First-principles data

Crystal, Space group, Theory, Result
Au14SnGe, Amm2, r2SCAN, worst-axis ρ_0λ 14.0 ×10⁻¹⁶ Ω m²
V4InSnC2, P-6m2, r2SCAN, worst-axis ρ_0λ 32.9 ×10⁻¹⁶ Ω m²
AgAu14Al, P4/mmm, r2SCAN, worst-axis ρ_0λ 11.3 ×10⁻¹⁶ Ω m²
Sr3Zn2In2Ge4, P-3m1, r2SCAN, worst-axis ρ_0λ 505 ×10⁻¹⁶ Ω m²
HfCo6Zn6, Immm, r2SCAN, worst-axis ρ_0λ 20.6 ×10⁻¹⁶ Ω m²; current spin polarization 56 %
Ca2NiZn, P21/m, r2SCAN, worst-axis ρ_0λ 25.3 ×10⁻¹⁶ Ω m²
Mg2Rh3Ge, Cmmm, r2SCAN, worst-axis ρ_0λ 22.5 ×10⁻¹⁶ Ω m²
Ca2Au4In3, Cmce, r2SCAN, worst-axis ρ_0λ 19.5 ×10⁻¹⁶ Ω m²
CaRh6Ge4, P-6m2, r2SCAN, worst-axis ρ_0λ 23.3 ×10⁻¹⁶ Ω m²
Ca2NiCuP2, P-6m2, r2SCAN, worst-axis ρ_0λ 313 ×10⁻¹⁶ Ω m²
MgZn3, P63/mmc, r2SCAN, worst-axis ρ_0λ 11.8 ×10⁻¹⁶ Ω m²
YPt2Sn, Cmcm, r2SCAN, worst-axis ρ_0λ 34.0 ×10⁻¹⁶ Ω m²
Sr2Ir3Sb4, Fmmm, r2SCAN, worst-axis ρ_0λ 48.2 ×10⁻¹⁶ Ω m²
Mg5Au6Ge, Cmmm, r2SCAN, worst-axis ρ_0λ 14.9 ×10⁻¹⁶ Ω m²
MnNi2CuN, P4/mmm, r2SCAN, worst-axis ρ_0λ 31.6 ×10⁻¹⁶ Ω m²
Pd5Au7, C2/m, r2SCAN, worst-axis ρ_0λ 16.1 ×10⁻¹⁶ Ω m²